Calculated properties

CH2CHC/Co(0001)
functional: optB88-vdW//rev-vdW-DF2
remark: the same calculation in rev-vdW-DF2 missed its lab check
ΔE_form (ref. CH4(g) and H2(g)): 3.07 eV

Ti at the Σ13 (431)[-111] STGB in fcc Cu, 1 solute atom per 0.98 nm²
functional: DFT (PBEsol)
remark: the same calculation in r2SCAN missed its lab check
min E_seg vs. substitutional solute in bulk Cu (E_seg < 0: segregation favored): -0.64 eV